Computed values

When CdHg₂ZnTe₄ (R3m, no. 160) is calculated with PET-MAD-S 1.6 (machine-learned potential), the volume is 33.6 Å³/atom.
When MoRu₂Al₆ (Fmmm, no. 69) (+1% equibiaxial strain in (001)) is calculated with DFT (PBEsol), the volume is 14.3 Å³/atom.
When Nb₆MoCo₅ (Immm, no. 71) is calculated with DFT (PBEsol), the volume is 14.4 Å³/atom.
When Ag₃Au₃In₂ (C2, no. 5) (+1% equibiaxial strain in (001)) is calculated with DFT (PBEsol), the volume is 17.9 Å³/atom.
When Li₇Ag₂ (P3̄1m, no. 162) is calculated with MACE-MPA-0 (machine-learned potential), the volume is 17.8 Å³/atom.
When ordered Si₀.₃₇₅Ge₀.₆₂₅ (R3m, no. 160) (+3% equibiaxial strain in (0001)) is calculated with MACE-MPA-0 (machine-learned potential), the volume is 23.2 Å³/atom.
We ran PET-OMat-S (machine-learned potential) on PdPt3Si4 (Pm) and found that its volume is 15.3 Å³/atom.
We ran DFT (r2SCAN) on La2Sn2O7 (Fd-3m) (-1% uniaxial strain along [001]) and found that its volume is 14.0 Å³/atom.
When C5H4N2Se2 (P21/m) (-1% biaxial strain in the (010) plane) is calculated with r2SCAN+rVV10, the volume is 11.5 Å³/atom.
We ran DFT (PBEsol) on Mo3Ru4Zn (R-3m) and found that its volume is 14.1 Å³/atom.
When MgCdZn₄S₂Se₄ (P1, no. 1) is calculated with DFT (r2SCAN), the volume is 23.1 Å³/atom.
We ran DFT (PBEsol) on elpasolite-type Cs₂KBiBr₆ and found that its volume is 41.0 Å³/atom.
When HfTiZr₂Ta₄Ge₄ (P4mm, no. 99) (-2% axial strain in the [100] direction) is calculated with DFT (r2SCAN), the volume is 18.1 Å³/atom.
When UCr₄C₄ (I4/m, no. 87) is calculated with SevenNet-l3i5 (machine-learned potential), the volume is 10.6 Å³/atom.
We ran SevenNet-l3i5 (machine-learned potential) on In3Ga4N4As3 (R3m) and found that its volume is 18.2 Å³/atom.
When Nb₄Mo₂C₃ (P3m1, no. 156) is calculated with DFT (PBEsol), the volume is 13.3 Å³/atom.